Crystal & Symmetry & System & Theory & Remark & Result & experimental value \\
\hline
Mo$_{2}$Si$_{3}$C$_{5}$ & R3m & -1.5% uniaxial strain along [0001], other dimensions held & r2SCAN & - & mean distance to the closest neighbouring atom 1.908 Å; shortest center-to-vertex distance in the Si coordination polyhedron 1.869 Å; longest Si bond length in the first coordination shell 1.924 Å & - \\
intermetallic MgTaIr$_{2}$ & Pmmm & - & LDA & - & mean density of states in a window of roughly ±0.2 eV centred on E$_{F}$ 0.437 states/eV per atom; mean magnitude of the group velocity on the Fermi surface 5.945 10⁵ m/s & - \\
indium gallium phosphide InGa$_{2}$P$_{3}$ & I$\bar{4}$m2 & -1.2% biaxial strain in the (001) plane & HSE06 & - & calculated lowest direct band-gap energy E$_{dir}$ 2.112 eV; ΔE vs. the undeformed cell 2.656 meV atom⁻¹; mean biaxial stress (tension positive) -1.606 GPa & - \\
ZnScAlSSe3 & P1 & - & HSE06 & - & calculated lowest direct band-gap energy E$_{dir}$ 3.491 eV & - \\
Mg$_{2}$H$_{2}$O$_{3}$ & P$\bar{3}$m1 & -1% uniaxial strain along [11-20] & HSE06+D3 & - & calculated lowest direct band-gap energy E$_{dir}$ 5.847 eV; ΔE vs. the undeformed cell 0.663 meV atom⁻¹; uniaxial stress (+ tensile, − compressive) -2.094 GPa & - \\
Cd$_{4}$MgZnSe$_{5}$Te & Cm & - & r2SCAN & - & average electron effective mass 0.12 m0 & - \\
magnesium cadmium zinc sulfide Mg$_{2}$CdZnS$_{4}$ & R3m & - & PBEsol & - & ΔH$_{f}$ -1.01 eV/atom & - \\
trigonal K4SeSO6 & P3m1 & - & r²SCAN+D3(BJ) & - & static k value 7.5 & - \\
intermetallic YRuIn$_{5}$ & P4/mmm & - & r2SCAN & - & ΔH$_{f}$ -0.40 eV/atom & - \\
barium cadmium fluoride BaCdF$_{4}$ & Cmcm & - & MS-B86bl & doubtful & harmonic mean of the directional hole effective masses 2.358 m0 & - \\
lutetium indium bismuth oxide Lu$_{2}$InBiO$_{6}$ & R3 & - & rev-vdW-DF2 & - & harmonic mean of the directional hole effective masses 2.820 m0 & - \\
intermetallic YLa & P$\bar{3}$m1 & - & r2SCAN & - & atomic volume 35.7 Å3/atom & - \\
Hf2PtSe6 & P-3m1 & - & HISS & - & calculated lowest direct band-gap energy E$_{dir}$ 1.952 eV & - \\
In$_{2}$AlGaB$_{2}$As$_{6}$ & P1 & on the lattice of In2AlGaB2P6 & M06-SX & - & calculated lowest direct band-gap energy E$_{dir}$ 1.155 eV & - \\
Cs$_{2}$GeCl$_{5}$Br & I4mm & +1.6% uniaxial strain along [110] & PBEsol & - & calculated lowest direct band-gap energy E$_{dir}$ 1.703 eV & - \\
lead cadmium selenide PbCdSe$_{2}$ & R3m & - & LDA & - & B$_{0}$ 42 GPa & - \\
LuGeNO2 & Imma & on the lattice of LaGeNO2 & r2SCAN & - & mean distance to the closest neighbouring atom 2.055 Å; ⟨d$_{NN}$⟩ (Lu site, 11-fold coordination) 2.713 Å & - \\
isoferroplatinum (FePt$_{3}$) & - & +0.8% biaxial strain in the (001) plane & MVS & not the ground state & total magnetic moment per atom 1.27 μB per atom & unstrained FePt3 (disordered, Fm-3m): saturation moment per atom = 1 μB (disordered by plastic deformation, 24.9 at.% Fe) \\
Ca$_{2}$Br$_{3}$F & Pn$\bar{3}$m & - & r2SCAN & - & average electron effective mass 0.64 m0 & - \\
intermetallic Cu$_{2}$Ag$_{2}$Zn & I4/mmm & - & LAK & - & mean density of states in a window of roughly ±0.2 eV centred on E$_{F}$ 0.271 states/eV per atom & - \\
intermetallic NbPtAl & F$\bar{4}$3m & - & r2SCAN & - & lowest Γ-point phonon frequency excluding acoustic modes (imaginary reported as negative) 213.0 1/cm; lattice thermal conductivity (κ$_{xx}$ + κ$_{yy}$ + κ$_{zz}$)/3 at room temperature 31.94 W/m-K; isotopically pure lattice thermal conductivity κ$_{pure}$ at room temperature, averaged over x, y and z 32.14 W/m-K & - \\
Be$_{6}$S$_{5}$O & P31m & +1.6% biaxial strain in the (0001) plane, other dimensions held & r²SCAN+D3(BJ) & without LO-TO splitting & highest-frequency Γ mode without LO–TO splitting 664 1/cm & - \\
ordered SrS$_{0.5}$Se$_{0.5}$ & P4/mmm & - & r2SCAN & - & atomic volume 29.3 Å3/atom & - \\
NbRh3 & Pm-3m & -1% biaxial strain in the (111) plane & r²SCAN+SOC & - & mean density of states in a window of roughly ±0.2 eV centred on E$_{F}$ 0.514 states/eV per atom; mean magnitude of the group velocity on the Fermi surface 5.551 10⁵ m/s; ΔE vs. the undeformed cell 5.562 meV atom⁻¹; mean biaxial stress (tension positive) -6.301 GPa & - \\